Within r²SCAN+rVV10, polar orthorhombic ZrO2 (space group Pca2_1) with 6.25% of the cations replaced by Sr and 6.25% by Mo (zero stress, one Zr28Sr2Mo2O64 SQS supercell, coherent switching path through the t-phase) (remark: not checked against measurements) is found to have an energy difference between the reversed and initial states at fixed dopant positions of -11.7 meV per formula unit and a spontaneous polarisation along c, taken as half the switched charge of 49.4 μC/cm2.
Within r²SCAN+rVV10, polar orthorhombic Hf0.5Zr0.5O2 (space group Pca2_1) with 3.12% of the cations replaced by Ca and 6.25% by Ta (at zero stress, one Zr15Hf14Ta2CaO64 SQS realization, spatially uniform switching, roles of polar and spacer layers exchanged) (remark: not checked against measurements) is found to have an energy difference between the reversed and initial states at fixed dopant positions of 0.5 meV per formula unit and a spontaneous polarisation along c, taken as half the switched charge of 54.0 μC/cm2.
Within DFT-PBEsol, polar orthorhombic (Pca21) Hf0.5Zr0.5O2 with Y on 6.25% of the cation sites and H on 3.12% of the anion sites (stress-free, one quasi-random Hf15Zr15Y2O62H2 cell, uniform polarization reversal with the polar and spacer layers swapping roles) (remark: not checked against measurements) is found to have an energy difference between the reversed and initial states at fixed dopant positions of 23.3 meV per formula unit and a spontaneous polarisation along c, taken as half the switched charge of 51.4 μC/cm2.
Within DFT (LDA), wurtzite Al0.67Sc0.33N co-doped with Ca (4.17% of cation sites) and Ti (4.17% of cation sites) (no applied stress, one quasirandom Al28Sc16Ti2Ca2N48 supercell, single-domain homogeneous reversal by way of the h-BN-type structure) (remark: not checked against measurements) is found to have an energy difference between the reversed and initial states at fixed dopant positions of 14.0 meV per formula unit and a spontaneous polarisation along c, taken as half the switched charge of 103.0 μC/cm2.
Within DFT (LDA), polar orthorhombic (Pca21) Hf0.5Zr0.5O2 with Sr on 6.25% of the cation sites and Nb on 12.5% of the cation sites (stress-free, one quasi-random Hf13Zr13Nb4Sr2O64 cell, uniform polarization reversal with the polar and spacer layers swapping roles) (remark: not checked against measurements) is found to have an energy difference between the reversed and initial states at fixed dopant positions of 6.1 meV per formula unit and a spontaneous polarisation along c, taken as half the switched charge of 53.9 μC/cm2.
Within DFT-r2SCAN, wurtzite Zn0.67Mg0.33O with Ce on 2.08% of the cation sites and compensating vacancies on 2.08% of the cation sites (stress-free, one quasi-random Zn30Mg16CeO48 cell, uniform polarization reversal through the layered hexagonal structure) (remark: not checked against measurements) is found to have an energy difference between the reversed and initial states at fixed dopant positions of 0.9 meV per formula unit and a spontaneous polarisation along c, taken as half the switched charge of 85.1 μC/cm2.
Within r²SCAN+rVV10, polar orthorhombic (Pca21) HfO2 with Y on 3.12% of the cation sites and P on 3.12% of the cation sites (stress-free, one quasi-random Hf30YPO64 cell, uniform polarization reversal through the tetragonal structure) (remark: not checked against measurements) is found to have an energy difference between the reversed and initial states at fixed dopant positions of 5.5 meV per formula unit and a spontaneous polarisation along c, taken as half the switched charge of 46.8 μC/cm2.
polar orthorhombic (Pca21) HfO2 with Sc on 6.25% of the cation sites and compensating vacancies on 1.56% of the O sites ((111) film at +2% biaxial strain, one quasi-random Hf30Sc2O63 cell, uniform polarization reversal with the polar and spacer layers swapping roles) was studied in DFT (LDA) (remark: not checked against measurements), where its energy difference between the reversed and initial states at fixed dopant positions equals 6.7 meV per formula unit and its spontaneous polarisation along c, taken as half the switched charge equals 47.7 μC/cm2.
polar orthorhombic (Pca21) ZrO2 with N on 1.56% of the anion sites and Cl on 1.56% of the anion sites (stress-free, Zr32O62NCl cell, uniform polarization reversal with the polar and spacer layers swapping roles) was studied in DFT-PBEsol (remark: not checked against measurements), where its energy difference between the reversed and initial states at fixed dopant positions equals 36.5 meV per formula unit and its spontaneous polarisation along c, taken as half the switched charge equals 49.8 μC/cm2.
vacancy-compensated Al-doped Pca2₁ HfO2, Al on 12.5% of cation sites and vacancies on 3.12% of O sites (uniform switching with polar-spacer interchange, (111) film, ε_biax = 0%, one quasirandom Hf28Al4O62 cell) was studied in DFT-r2SCAN (remark: not checked against measurements; a more distorted form of the stress-free polar phase is lower), where its energy difference between the reversed and initial states at fixed dopant positions equals -23.5 meV per formula unit and its spontaneous polarisation along c, taken as half the switched charge equals 30.0 μC/cm2.